Calculated properties

- GeSb₂S₂Te₂, isolated sheet: rSCAN (remark: doubtful) ionization potential (IP) 5.32 eV
- InS, isolated sheet, εxx = +2.4%, other strain components zero, x ∥ shortest lattice vector: r²SCAN ionization potential (IP) 6.59 eV
- PtTe₂, isolated sheet: HSE06 ionization potential (IP) 5.08 eV
- BiSbS₃, isolated sheet, constrained to the BiSbSe₃ lattice: WC (remark: doubtful) ionization potential (IP) 6.23 eV
- ZnO, isolated sheet: PBEsol ionization potential (IP) 4.43 eV
- MoTe₂, isolated sheet: PBEsol ionization potential (IP) 4.94 eV
- Sn2GeS6, sheet, on the lattice of Sn2GeSe6: PBE ionization potential (IP) 6.92 eV
- Si2AsP, sheet, +1% biaxial strain in its plane: HSE06@PBE (remark: doubtful) ionization potential (IP) 6.03 eV
- HfSSe, isolated sheet: rSCAN (remark: doubtful) ionization potential (IP) 6.18 eV
- CoPS4, sheet: PBEsol ionization potential (IP) 5.69 eV
- Bi₂Te₃, isolated sheet: LDA ionization potential (IP) 5.59 eV
- ZrPtSSe3, sheet: PBEsol (remark: doubtful) ionization potential (IP) 5.42 eV
- Sc2SeTe2, sheet, +1.2% uniaxial strain in its plane, at right angles to a shortest lattice vector: PBE ionization potential (IP) 5.39 eV
- InGaTe₂, isolated sheet: LAK (remark: doubtful) ionization potential (IP) 5.41 eV
- WSSe, sheet, +1.5% biaxial strain in its plane: HSE06 (remark: doubtful) ionization potential (IP) 6.20 eV
- MoS₂, isolated sheet, εxx = +3%, other strain components zero, x ∥ shortest lattice vector: r²SCAN ionization potential (IP) 5.98 eV